With PBEsol+D3, we obtain for cubic CeAg2Ga [Fm-3m] a density of states within about 0.2 eV of the Fermi energy of 1.773 states/eV per atom, an avg. Fermi velocity v_F of 1.570 10⁵ m/s, a spin polarisation near the Fermi level of 56.99 % and a maximum local spin moment of 0.422 μ_B.
With EV93, we obtain for orthorhombic YZn3Ni2 [Cmmm] a density of states within about 0.2 eV of the Fermi energy of 0.582 states/eV per atom.
With PBEsol, we obtain for C40 tantalum digermanide (at 5 GPa) a density of states within about 0.2 eV of the Fermi energy of 0.367 states/eV per atom.
Calculations on trigonal In2Al2PSb3 [P3m1] with HSE06 yield a density of states within about 0.2 eV of the Fermi energy of 0.025 states/eV per atom.
With optB88-vdW, we obtain for rhombohedral Ti2CoAl3 [R-3m] (at 4 GPa) a density of states within about 0.2 eV of the Fermi energy of 1.013 states/eV per atom.
Calculations on tetragonal LaRuIrB2 [I-4m2] (using the LaRuCoB2 cell parameters) with mBEEF yield a density of states within about 0.2 eV of the Fermi energy of 0.391 states/eV per atom.
With LDA (VWN), we obtain for rhombohedral LaLuS2 [R3m] a density of states within about 0.2 eV of the Fermi energy of 0.340 states/eV per atom.
With LDA, we obtain for orthorhombic cobalt monogermanide (CoGe) [Pnma] (-3% biaxial strain in (010), no Poisson relaxation) a density of states within about 0.2 eV of the Fermi energy of 0.776 states/eV per atom.
Calculations on orthorhombic Nb2CSi [Pmm2] with r2SCAN yield a density of states within about 0.2 eV of the Fermi energy of 0.680 states/eV per atom, an avg. Fermi velocity v_F of 2.592 10⁵ m/s, a polarization-averaged intraband plasma energy of 3.364 eV and a ρ × λ (directional average) of 16.83 10⁻¹⁶ Ω m².
With PBEsol, we obtain for rhombohedral HfTiCN [R3m] (at 7.5 GPa) a density of states within about 0.2 eV of the Fermi energy of 0.288 states/eV per atom and an avg. Fermi velocity v_F of 6.925 10⁵ m/s.
With HSE06, we obtain for monoclinic BaMg2Zn2 [C2/m] a density of states within about 0.2 eV of the Fermi energy of 0.597 states/eV per atom.
With r2SCAN, we obtain for tetragonal Au2AgZn [P4/mmm] (at 6 GPa) a density of states within about 0.2 eV of the Fermi energy of 0.251 states/eV per atom and an avg. Fermi velocity v_F of 11.22 10⁵ m/s.
Calculations on HfZrCSe [P-6m2] with rSCAN yield a density of states within about 0.2 eV of the Fermi energy of 0.178 states/eV per atom.
With WC, we obtain for orthorhombic Nb2Pd3 [Immm] (+3% [010] uniaxial strain) a density of states within about 0.2 eV of the Fermi energy of 0.737 states/eV per atom.
Calculations on YTaB4 [P6/mmm] with SCAN yield a density of states within about 0.2 eV of the Fermi energy of 0.146 states/eV per atom.
Calculations on MgY3N [Pm-3m] (-1.5% biaxial strain in the (001) plane) with SCAN (remark: doubtful: the average over energy may be far from the value at the Fermi level itself, and can even change the other way) yield a density of states within about 0.2 eV of the Fermi energy of 0.964 states/eV per atom.
Calculations on cubic La3AlC [Pm-3m] with OFR2 yield a density of states within about 0.2 eV of the Fermi energy of 0.714 states/eV per atom.
With rev-vdW-DF2, we obtain for orthorhombic SnSi2CGe2 [Imm2] a density of states within about 0.2 eV of the Fermi energy of 0.215 states/eV per atom.
With BEEF-vdW, we obtain for trigonal Zr2Ni4ZnAl [P-3m1] a density of states within about 0.2 eV of the Fermi energy of 0.719 states/eV per atom.
Calculations on TiRh5 [Cmmm] (at 5 GPa) with LDA yield a density of states within about 0.2 eV of the Fermi energy of 1.016 states/eV per atom.
With r²SCAN+rVV10, we obtain for trigonal MgLaNi2P2 [P-3m1] a density of states within about 0.2 eV of the Fermi energy of 0.467 states/eV per atom.
Calculations on orthorhombic platinum monogermanide (+1.5% equibiaxial strain in (001)) with HSE12s yield a density of states within about 0.2 eV of the Fermi energy of 0.197 states/eV per atom, a ΔE vs. the undeformed cell of 5.680 meV/atom and an average in-plane stress (tensile positive) of 3.624 GPa.
With LDA, we obtain for tetragonal YTi2N3 [I4/mmm] (at 1.5 GPa) a density of states within about 0.2 eV of the Fermi energy of 0.390 states/eV per atom.
Calculations on LaZnSi [P63/mmc] with LDA yield a density of states within about 0.2 eV of the Fermi energy of 0.709 states/eV per atom.
With PBEsol+SOC, we obtain for hexagonal vanadium monoselenide (VSe) [P-6m2] a density of states within about 0.2 eV of the Fermi energy of 0.862 states/eV per atom and an avg. Fermi velocity v_F of 3.083 10⁵ m/s.
Calculations on rhombohedral Pb3ZnSTe3 [R3m] (using the Hg3ZnSTe3 cell parameters) with HSE06 yield a density of states within about 0.2 eV of the Fermi energy of 0.069 states/eV per atom.
Calculations on NiZn8 [I4/mmm] with r2SCAN yield a density of states within about 0.2 eV of the Fermi energy of 0.247 states/eV per atom.
With PBEsol, we obtain for orthorhombic ZnPt2In [Pmm2] (+1% biaxial strain in (010), no Poisson relaxation) a density of states within about 0.2 eV of the Fermi energy of 0.275 states/eV per atom, an avg. Fermi velocity v_F of 10.31 10⁵ m/s, a ΔE vs. the undeformed cell of 3.751 meV/atom and an average in-plane stress (tensile positive) of 3.628 GPa.
Calculations on trigonal Ta2MoSe4Te2 [P3m1] with rVV10 yield a density of states within about 0.2 eV of the Fermi energy of 0.741 states/eV per atom.
Calculations on cubic trinickel silicide (Ni3Si) [Pm-3m] (under +2.25% shear between [110] and [001]) with r2SCAN yield a density of states within about 0.2 eV of the Fermi energy of 0.545 states/eV per atom, an avg. Fermi velocity v_F of 1.584 10⁵ m/s, a ΔE vs. the undeformed cell of 2.440 meV/atom and a shear stress of 3.362 GPa.
With HISS, we obtain for hexagonal ScPt2Zn3 [P6/mmm] (+1% biaxial strain in (0001), no Poisson relaxation) a density of states within about 0.2 eV of the Fermi energy of 0.488 states/eV per atom, a ΔE vs. the undeformed cell of 2.902 meV/atom and an average in-plane stress (tensile positive) of 2.831 GPa.
Calculations on tetragonal Sc2Zr2Cu [I4/mmm] (using the Sc2Zr2Ag cell parameters) with r2SCAN yield a density of states within about 0.2 eV of the Fermi energy of 1.409 states/eV per atom, a polarization-averaged intraband plasma energy of 3.386 eV, an ω_p (basal plane) of 3.620 eV, an ω_p ∥ c of 2.862 eV, a ρ × λ (directional average) of 11.48 10⁻¹⁶ Ω m² and an ab-plane ρ × λ of 10.41 10⁻¹⁶ Ω m².